First-principles data

ScO₂ in C2/m, #12 by r²SCAN => ion-clamped dielectric constant (r²SCAN) 4.47